According to r²SCAN, orthorhombic Y6Ni2Pt (space group Immm, no. 71) has a heat of formation of -0.47 eV per atom.
According to r2SCAN+rVV10, hexagonal PmCl3 (space group P63/mmc, no. 194) has an electron effective mass for density of states calculations of 0.86 m0, an electron effective density of states (Nc) at 300 K of 2e+19 per cm³, a splitting between the lowest and second-lowest conduction bands of 0.50 eV, a hole eff. mass of 1.6 m0, a hole density-of-states effective mass of 2.0 m0 and an effective valence band density of states (300 K) of 6.9e+19 per cm³.